Simulation summary

Formula; Symmetry; Case; Theory; Remark; Result
dissociation of adsorbed CH₃N into CH₂N* and H* on Al-terminated Al₃Ta(110); -; -; r2SCAN+rVV10//rev-vdW-DF2; not checked against measurements; surface reaction energy ΔE, each adsorbate in its own cell 1.10 eV
clean NiSi(010) (Pnma setting, b the shortest axis); -; "surface Si atom (bonded to 4 Ni and Si, and to O of the adsorbate; 0.1 Å above the adsorbate-free surface's top heavy atom) beside intact adsorbed SOCl2, coverage 0.89 per nm²"; r2SCAN on r2SCAN+rVV10 geometries; "the thin slab distorts; the surface is metastable, as it has a lower form; at best metastable, as a reacted form is lower"; "Si Bader charge (ground state) 0.93 e; Bader charge on core-ionised Si, counting the hole's positive charge 0.26 e"
indium gallium zinc oxide (InGaZnO₄); P2/m, #10; point defect Re_Ga, with its cations ordered, in its lowest form at each charge; HSE06; not checked against measurements; "algebraically smallest eigenvalue of Pij, the elastic dipole tensor, in the +4 charge state with EF at the valence-band edge (positive if the crystal expands) 13.8 eV; median eigenvalue of Pij for q = +4 and EF = Ev (positive = lattice expansion) 21.0 eV; largest principal value of the elastic dipole tensor in charge state +4 with the Fermi level at the VBM (positive for lattice expansion) 33.0 eV"
reconstructed, F-bearing fluorinated monoclinic HfO₂(-111) after substitution of F for O (0.8 O sites per nm², 2 F per site); -; reaction O(surface) + F2(g) → 2 F(surface) + 1/2 O2(g), 1.31 nm² cell; HSE06//r2SCAN+rVV10; "not checked against measurements; a rebuilt layer, which a real surface needn't reach"; mean energy of reaction for building up this coverage from zero -4.39 eV